Relaxed structures from a DFT study of atomic F adsorbed on Si-terminated tetragonal WSi2(112) precovered with 12.1 F per nm²

They can include metastable forms and reference structures, such as a clean host or a free molecule. Learned potentials proposed many of the starting structures, and made any amorphous part.

A slab (F16Si60W24), relaxed in rev-vdW-DF2 with the first 48 atoms held:
100
Lattice="12.8777 0 0 -3.2607 9.6582 0 0 0 25" pbc="T T F"
Si 3.079 3.092 6
Si 9.518 3.092 6
Si -0.154 6.311 6
Si 6.285 6.311 6
Si 3.051 9.531 6
Si 9.49 9.531 6
Si 5.51 2.3 6.67
Si 11.949 2.3 6.67
Si 2.276 5.519 6.67
Si 8.715 5.519 6.67
Si -0.957 8.739 6.67
Si 5.482 8.739 6.67
W 1.479 1.485 7.322
W 7.918 1.485 7.322
W 4.685 4.705 7.322
W 11.124 4.705 7.322
W 1.451 7.924 7.322
W 7.89 7.924 7.322
Si 3.887 0.671 7.973
Si 10.326 0.671 7.973
Si 0.654 3.89 7.973
Si 7.093 3.89 7.973
Si 3.86 7.109 7.973
Si 10.299 7.109 7.973
Si 3.085 3.098 8.643
Si 9.524 3.098 8.643
Si -0.148 6.317 8.643
Si 6.29 6.317 8.643
Si 3.057 9.537 8.643
Si 9.496 9.537 8.643
W 5.493 2.283 9.294
W 11.932 2.283 9.294
W 2.26 5.503 9.294
W 8.699 5.503 9.294
W -0.973 8.722 9.294
W 5.465 8.722 9.294
Si 1.462 1.468 9.946
Si 7.901 1.468 9.946
Si 4.668 4.688 9.946
Si 11.107 4.688 9.946
Si 1.435 7.907 9.946
Si 7.874 7.907 9.946
Si 3.893 0.676 10.616
Si 10.332 0.676 10.616
Si 0.66 3.896 10.616
Si 7.099 3.896 10.616
Si 3.866 7.115 10.616
Si 10.304 7.115 10.616
W 3.072 3.076 11.228
W 9.51 3.084 11.235
W -0.164 6.3 11.202
W 6.277 6.292 11.216
W 3.03 9.529 11.242
W 9.479 9.528 11.238
Si 5.498 2.292 11.884
Si 2.276 5.528 11.991
Si 8.756 5.482 12.034
Si -0.952 8.729 11.958
Si 5.473 8.709 11.992
Si 11.861 2.319 12.073
Si 1.474 1.455 12.645
Si 7.88 1.465 12.554
Si 11.168 4.75 12.605
Si 7.87 7.91 12.727
Si 4.668 4.695 12.77
Si 1.391 7.874 12.771
W 3.909 0.724 13.149
W 10.265 0.711 13.176
W 0.734 3.918 13.207
W 7.129 3.895 13.177
W 3.918 7.156 13.224
W 10.37 7.219 13.205
Si 3.1 3.061 13.764
Si -0.165 6.255 13.787
Si 6.305 6.297 13.765
Si 2.932 9.474 13.787
Si 9.392 9.583 13.799
Si 8.933 2.446 14.503
Si 5.452 2.556 14.512
Si 0.048 2.218 14.957
Si 8.327 4.968 15.069
F 2.746 6.24 15.117
F 9.264 6.366 15.066
F 6.253 9.25 15.11
F -0.311 9.545 15.052
Si 1.796 4.849 15.342
Si -1.422 8.293 15.31
F 9.769 4.019 15.35
Si 4.991 8.165 15.36
F 11.63 2.292 15.917
F 1.186 1.858 16.048
F 8.424 1.971 15.96
F 5.379 2.36 16.101
F 2.935 4.007 16.149
F -0.535 7.412 16.317
F 4.02 9.011 16.327
F 5.649 7.152 16.421
F -2.48 8.889 16.365
F 7.753 5.035 16.547
F 0.846 5.234 16.565

A slab (F16Si60W24), relaxed in rev-vdW-DF2 with the first 48 atoms held:
100
Lattice="12.8777 0 0 -3.2607 9.6582 0 0 0 25" pbc="T T F"
Si 3.079 3.092 6
Si 9.518 3.092 6
Si -0.154 6.311 6
Si 6.285 6.311 6
Si 3.051 9.531 6
Si 9.49 9.531 6
Si 5.51 2.3 6.67
Si 11.949 2.3 6.67
Si 2.276 5.519 6.67
Si 8.715 5.519 6.67
Si -0.957 8.739 6.67
Si 5.482 8.739 6.67
W 1.479 1.485 7.322
W 7.918 1.485 7.322
W 4.685 4.705 7.322
W 11.124 4.705 7.322
W 1.451 7.924 7.322
W 7.89 7.924 7.322
Si 3.887 0.671 7.973
Si 10.326 0.671 7.973
Si 0.654 3.89 7.973
Si 7.093 3.89 7.973
Si 3.86 7.109 7.973
Si 10.299 7.109 7.973
Si 3.085 3.098 8.643
Si 9.524 3.098 8.643
Si -0.148 6.317 8.643
Si 6.29 6.317 8.643
Si 3.057 9.537 8.643
Si 9.496 9.537 8.643
W 5.493 2.283 9.294
W 11.932 2.283 9.294
W 2.26 5.503 9.294
W 8.699 5.503 9.294
W -0.973 8.722 9.294
W 5.465 8.722 9.294
Si 1.462 1.468 9.946
Si 7.901 1.468 9.946
Si 4.668 4.688 9.946
Si 11.107 4.688 9.946
Si 1.435 7.907 9.946
Si 7.874 7.907 9.946
Si 3.893 0.676 10.616
Si 10.332 0.676 10.616
Si 0.66 3.896 10.616
Si 7.099 3.896 10.616
Si 3.866 7.115 10.616
Si 10.304 7.115 10.616
W 3.068 3.071 11.211
W -0.17 6.293 11.206
W 6.274 6.3 11.216
W 3.027 9.52 11.241
W 9.473 9.524 11.219
W 9.532 3.105 11.306
Si 11.939 2.307 11.907
Si 8.726 5.519 11.896
Si 5.519 2.243 12.031
Si 2.29 5.497 11.996
Si -0.977 8.729 11.967
Si 5.404 8.749 12.046
Si 7.924 1.496 12.557
Si 1.383 7.855 12.586
Si 4.655 4.673 12.743
Si 11.158 4.729 12.663
Si 1.463 1.448 12.757
Si 7.826 7.908 12.751
W 3.921 0.698 13.235
W 10.371 0.734 13.157
W 0.685 3.906 13.169
W 7.178 3.951 13.15
W 10.318 7.14 13.171
W 3.905 7.173 13.284
Si 6.26 6.264 13.736
Si 3.087 3.097 13.751
Si -0.164 6.295 13.797
Si 9.459 9.495 13.752
Si 9.336 2.898 13.992
Si -0.596 2.179 14.516
Si 8.658 5.788 14.505
Si 2.35 8.808 14.475
Si 5.277 1.806 15.067
F 6.108 3.274 15.063
F -0.573 9.373 15.108
F 6.167 9.449 15.095
F 2.83 5.909 15.209
F 6.703 0.95 15.308
F 9.983 3.51 15.386
Si 1.657 4.705 15.4
Si 5.166 8.129 15.395
Si -1.722 8.15 15.37
F 1.846 8.466 15.96
F -0.593 2.031 16.113
F 8.525 5.749 16.102
F 6.191 7.131 16.163
F 2.499 3.646 16.299
F -2.792 8.959 16.286
F 4.655 1.835 16.525
F 0.71 5.326 16.522
F -1.011 7.27 16.492
F 4.365 8.646 16.671

A slab (F16Si60W24), relaxed in rev-vdW-DF2 with the first 48 atoms held:
100
Lattice="12.8777 0 0 -3.2607 9.6582 0 0 0 25" pbc="T T F"
Si 3.079 3.092 6
Si 9.518 3.092 6
Si -0.154 6.311 6
Si 6.285 6.311 6
Si 3.051 9.531 6
Si 9.49 9.531 6
Si 5.51 2.3 6.67
Si 11.949 2.3 6.67
Si 2.276 5.519 6.67
Si 8.715 5.519 6.67
Si -0.957 8.739 6.67
Si 5.482 8.739 6.67
W 1.479 1.485 7.322
W 7.918 1.485 7.322
W 4.685 4.705 7.322
W 11.124 4.705 7.322
W 1.451 7.924 7.322
W 7.89 7.924 7.322
Si 3.887 0.671 7.973
Si 10.326 0.671 7.973
Si 0.654 3.89 7.973
Si 7.093 3.89 7.973
Si 3.86 7.109 7.973
Si 10.299 7.109 7.973
Si 3.085 3.098 8.643
Si 9.524 3.098 8.643
Si -0.148 6.317 8.643
Si 6.29 6.317 8.643
Si 3.057 9.537 8.643
Si 9.496 9.537 8.643
W 5.493 2.283 9.294
W 11.932 2.283 9.294
W 2.26 5.503 9.294
W 8.699 5.503 9.294
W -0.973 8.722 9.294
W 5.465 8.722 9.294
Si 1.462 1.468 9.946
Si 7.901 1.468 9.946
Si 4.668 4.688 9.946
Si 11.107 4.688 9.946
Si 1.435 7.907 9.946
Si 7.874 7.907 9.946
Si 3.893 0.676 10.616
Si 10.332 0.676 10.616
Si 0.66 3.896 10.616
Si 7.099 3.896 10.616
Si 3.866 7.115 10.616
Si 10.304 7.115 10.616
W 3.055 3.075 11.197
W -0.164 6.293 11.197
W 6.277 6.298 11.216
W 3.026 9.513 11.204
W 9.467 9.523 11.242
W 9.523 3.107 11.309
Si 8.725 5.512 11.899
Si 5.495 2.296 11.972
Si 11.942 2.288 12.01
Si 2.273 5.52 11.973
Si -0.943 8.732 11.988
Si 5.456 8.712 11.964
Si 11.178 4.736 12.605
Si 7.835 1.43 12.714
Si 1.49 1.489 12.69
Si 4.633 4.658 12.746
Si 1.402 7.875 12.766
Si 7.841 7.914 12.762
W 7.152 3.949 13.15
W 3.96 0.723 13.215
W 10.322 0.708 13.169
W 0.733 3.955 13.196
W 3.925 7.146 13.205
W 10.332 7.129 13.178
Si 6.258 6.268 13.734
Si 3.043 9.45 13.743
Si 3.098 3.048 13.754
Si -0.164 6.31 13.779
Si 9.59 9.5 13.763
Si 9.315 2.93 13.95
Si 8.618 5.824 14.503
Si 11.746 1.564 14.971
F -0.185 2.93 15.094
F 6 3.257 15.085
F 2.815 6.309 15.099
F -0.443 9.271 15.134
F 5.989 9.454 15.148
Si 5.243 1.763 15.281
F 10.075 3.554 15.295
Si 1.875 4.936 15.312
Si -1.635 8.086 15.384
Si 5.064 8.08 15.358
F 6.522 1.107 16.033
F 8.501 5.755 16.102
F 2.961 4.096 16.174
F 6.119 7.189 16.211
F -0.905 7.137 16.447
F -2.628 8.872 16.393
F 11.495 1.263 16.507
F 4.248 1.887 16.517
F 0.867 5.298 16.491
F 4.019 8.387 16.522

A slab (F16Si60W24), relaxed in rev-vdW-DF2 with the first 48 atoms held:
100
Lattice="12.8777 0 0 -3.2607 9.6582 0 0 0 25" pbc="T T F"
Si 3.079 3.092 6
Si 9.518 3.092 6
Si -0.154 6.311 6
Si 6.285 6.311 6
Si 3.051 9.531 6
Si 9.49 9.531 6
Si 5.51 2.3 6.67
Si 11.949 2.3 6.67
Si 2.276 5.519 6.67
Si 8.715 5.519 6.67
Si -0.957 8.739 6.67
Si 5.482 8.739 6.67
W 1.479 1.485 7.322
W 7.918 1.485 7.322
W 4.685 4.705 7.322
W 11.124 4.705 7.322
W 1.451 7.924 7.322
W 7.89 7.924 7.322
Si 3.887 0.671 7.973
Si 10.326 0.671 7.973
Si 0.654 3.89 7.973
Si 7.093 3.89 7.973
Si 3.86 7.109 7.973
Si 10.299 7.109 7.973
Si 3.085 3.098 8.643
Si 9.524 3.098 8.643
Si -0.148 6.317 8.643
Si 6.29 6.317 8.643
Si 3.057 9.537 8.643
Si 9.496 9.537 8.643
W 5.493 2.283 9.294
W 11.932 2.283 9.294
W 2.26 5.503 9.294
W 8.699 5.503 9.294
W -0.973 8.722 9.294
W 5.465 8.722 9.294
Si 1.462 1.468 9.946
Si 7.901 1.468 9.946
Si 4.668 4.688 9.946
Si 11.107 4.688 9.946
Si 1.435 7.907 9.946
Si 7.874 7.907 9.946
Si 3.893 0.676 10.616
Si 10.332 0.676 10.616
Si 0.66 3.896 10.616
Si 7.099 3.896 10.616
Si 3.866 7.115 10.616
Si 10.304 7.115 10.616
W 3.057 3.064 11.205
W -0.179 6.292 11.199
W 6.279 6.287 11.243
W 9.471 9.521 11.223
W 9.531 3.105 11.299
W 3.046 9.539 11.291
Si 11.931 2.305 11.904
Si 5.466 2.296 11.974
Si 2.276 5.495 11.987
Si 8.716 5.518 11.999
Si -0.98 8.72 11.956
Si 5.462 8.708 12.024
Si 7.928 1.488 12.528
Si 11.156 4.747 12.606
Si 1.44 1.437 12.748
Si 1.312 7.791 12.735
Si 7.871 7.92 12.699
Si 4.645 4.667 12.751
W 10.36 0.735 13.149
W 7.145 3.9 13.147
W 3.899 0.709 13.187
W 0.673 3.898 13.169
W 10.359 7.182 13.204
W 3.892 7.148 13.252
Si 3.076 3.124 13.741
Si -0.173 6.245 13.814
Si 6.265 6.354 13.758
Si 2.817 9.283 13.809
Si 9.429 9.493 13.769
Si 9.339 2.878 13.954
Si -0.597 2.16 14.51
Si 5.138 1.809 15.027
Si 8.03 5.302 14.953
F 6.677 0.9 15.137
F 6.02 3.216 15.101
F 9.368 6.273 15.124
F -0.32 9.434 15.095
F 2.737 5.999 15.201
F 6.001 9.379 15.192
F 9.974 3.644 15.296
Si -1.518 8.282 15.331
Si 1.656 4.711 15.389
Si 5.006 8.061 15.437
F -0.652 2.046 16.113
F 2.58 3.716 16.291
F -2.545 9.1 16.282
F 5.931 7.153 16.4
F -0.839 7.355 16.442
F 4.662 1.65 16.529
F 7.72 4.996 16.479
F 0.675 5.245 16.533
F 3.934 8.528 16.536

A slab (F16Si60W24), relaxed in rev-vdW-DF2 with the first 48 atoms held:
100
Lattice="12.8777 0 0 -3.2607 9.6582 0 0 0 25" pbc="T T F"
Si 3.079 3.092 6
Si 9.518 3.092 6
Si -0.154 6.311 6
Si 6.285 6.311 6
Si 3.051 9.531 6
Si 9.49 9.531 6
Si 5.51 2.3 6.67
Si 11.949 2.3 6.67
Si 2.276 5.519 6.67
Si 8.715 5.519 6.67
Si -0.957 8.739 6.67
Si 5.482 8.739 6.67
W 1.479 1.485 7.322
W 7.918 1.485 7.322
W 4.685 4.705 7.322
W 11.124 4.705 7.322
W 1.451 7.924 7.322
W 7.89 7.924 7.322
Si 3.887 0.671 7.973
Si 10.326 0.671 7.973
Si 0.654 3.89 7.973
Si 7.093 3.89 7.973
Si 3.86 7.109 7.973
Si 10.299 7.109 7.973
Si 3.085 3.098 8.643
Si 9.524 3.098 8.643
Si -0.148 6.317 8.643
Si 6.29 6.317 8.643
Si 3.057 9.537 8.643
Si 9.496 9.537 8.643
W 5.493 2.283 9.294
W 11.932 2.283 9.294
W 2.26 5.503 9.294
W 8.699 5.503 9.294
W -0.973 8.722 9.294
W 5.465 8.722 9.294
Si 1.462 1.468 9.946
Si 7.901 1.468 9.946
Si 4.668 4.688 9.946
Si 11.107 4.688 9.946
Si 1.435 7.907 9.946
Si 7.874 7.907 9.946
Si 3.893 0.676 10.616
Si 10.332 0.676 10.616
Si 0.66 3.896 10.616
Si 7.099 3.896 10.616
Si 3.866 7.115 10.616
Si 10.304 7.115 10.616
W 3.048 3.075 11.201
W 6.281 6.311 11.249
W 3.036 9.511 11.202
W 9.468 9.515 11.194
W 9.517 3.088 11.273
W -0.154 6.296 11.253
Si 5.477 2.306 11.958
Si 11.929 2.293 11.976
Si 2.281 5.52 11.972
Si 8.709 5.495 12.037
Si 5.472 8.736 11.977
Si -0.96 8.755 11.988
Si 1.462 1.447 12.735
Si 7.82 1.377 12.702
Si 11.136 4.745 12.66
Si 1.47 7.927 12.671
Si 7.858 7.951 12.655
Si 4.641 4.691 12.779
W 0.701 3.905 13.139
W 7.071 3.898 13.126
W 3.94 0.74 13.205
W 10.383 0.74 13.212
W 3.944 7.179 13.203
W 10.322 7.2 13.21
Si 3.044 3.137 13.731
Si 9.504 9.574 13.741
Si 9.202 2.927 13.835
Si 6.344 6.252 13.822
Si -0.217 6.376 13.791
Si 3 9.511 13.793
Si 1.553 5.336 14.957
Si 8.594 6.591 14.978
F 0.012 2.783 15.061
F 6.195 2.984 15.099
F 2.941 6.237 15.134
F -0.227 9.272 15.052
F 6.202 9.354 15.102
Si 11.405 2.015 15.201
Si 4.862 1.989 15.322
Si -1.557 8.236 15.332
Si 5 8.206 15.331
F 10.635 3.385 15.706
F 8.681 5.301 15.939
F 8.255 7.742 16.059
F 3.921 3.014 16.18
F 4.049 9.023 16.339
F -2.373 9.276 16.261
F 5.617 7.154 16.384
F 5.3 1.019 16.508
F 1.247 5.022 16.484
F -0.948 7.27 16.467
F 11.51 1.202 16.559
